Computed values

Calculations on Sn2Si in P3m1 with r2SCAN yield an atomic volume of 29.8 Å³/atom.